{"formula": "hexagonal BN", "case": "B-on-N antisite defect neighboring an O dopant on a N site, at the measured lattice, charge 0, spin 1/2, about C1 symmetry, nucleus: B with 2 N at 1.44 to 1.46 Å and 1 B at 1.57 Å, 1.57 Å from the atom with the most spin", "xc": "HSE06", "remark": "in a test radical the isotropic part was over 25% off the all-electron value", "A(¹¹B) principal value (smallest in magnitude) [MHz]": -5.93, "principal ¹¹B hyperfine coupling constant with the second-largest absolute value [MHz]": -18.2, "largest-magnitude principal value of A(¹¹B) [MHz]": -20.4, "core-polarization contribution to the ¹¹B isotropic hyperfine coupling constant [MHz]": -4.56}